r2SCAN on HSE06 geometries predicts that a pair made of a P-on-In antisite defect and a P-on-In antisite defect (PIn–PIn) in InP (charge -1, spin 1/2, about C1 symmetry, nucleus: In with 4 P at 2.56 to 2.57 Å, 4.45 Å from the atom with the most spin) (remark: this charge is never the stable one; the isotropic part lacks core polarization; in a test radical the isotropic part was over 25% off the all-electron value) has an isotropic ¹¹⁵In hyperfine coupling a of 97.5 MHz and an axial ¹¹⁵In hyperfine coupling b (A∥ = a + 2b) of 8.18 MHz.
DD-PBE0 on HSE06 geometries gives Rh on In's site in bixbyite In2O3 in Ia-3 (charge +1, spin 1/2, on the In site with 6 O at a mean 2.18 Å, about Ci symmetry, nucleus: In with 6 O at 2.13 to 2.24 Å, 3.34 Å from the atom with the most spin, mean of 2 alike) (remark: the isotropic part lacks core polarization) an isotropic ¹¹⁵In hyperfine coupling a of -10.4 MHz and an axial ¹¹⁵In hyperfine coupling b (A∥ = a + 2b) of 0.32 MHz.
HSE06 gives a pair made of W incorporated on the In sublattice and Mg incorporated on the Zn sublattice (WIn–MgZn) in InGaZnO4 in P2/m (Ga and Zn ordered in rows, charge +2, spin 1/2, on the In site with 6 O at a mean 2.19 Å, about C1 symmetry, nucleus: In with 6 O at 2.13 to 2.29 Å, 3.35 Å from the atom with the most spin, mean of 2 alike) (remark: sensitive to the k-mesh; the isotropic part lacks core polarization) an isotropic ¹¹⁵In hyperfine coupling a of 369 MHz and an axial ¹¹⁵In hyperfine coupling b (A∥ = a + 2b) of 5.48 MHz.